Formula & Space group & Method & Result \\
\hline
Ir2TiAl4 & R-3m & PET-OMAD-S (machine-learned potential) & elastic constant C44 47.70 GPa; polycrystalline Poisson's ratio ν (Hill average) 0.348; longitudinal sound speed in the polycrystalline material 5.283 km/s; transverse elastic wave velocity in the polycrystal 2.551 km/s; elastic-constant Debye temperature TD 344.2 K \\
Y4AgAl3 & I4/mmm, tetragonal & PET-OMat-S (machine-learned potential) & elastic constant C44 55.20 GPa; polycrystalline Poisson's ratio ν (Hill average) 0.330; longitudinal sound speed in the polycrystalline material 4.487 km/s; transverse elastic wave velocity in the polycrystal 2.258 km/s; elastic-constant Debye temperature TD 262.0 K \\
LaRh3Al2 & P6/mmm, hexagonal & PET-OMat-S (machine-learned potential) & elastic constant C44 63.13 GPa; polycrystalline Poisson's ratio ν (Hill average) 0.280; longitudinal sound speed in the polycrystalline material 5.321 km/s; transverse elastic wave velocity in the polycrystal 2.940 km/s; elastic-constant Debye temperature TD 373.9 K \\
Al5N2As3 & R3m, rhombohedral & SevenNet-0 (machine-learned potential) & elastic constant C44 33.04 GPa; polycrystalline Poisson's ratio ν (Hill average) 0.353; estimated Vickers hardness (empirical correlation) 4.334 GPa; longitudinal sound speed in the polycrystalline material 5.841 km/s; transverse elastic wave velocity in the polycrystal 2.780 km/s; elastic-constant Debye temperature TD 359.7 K \\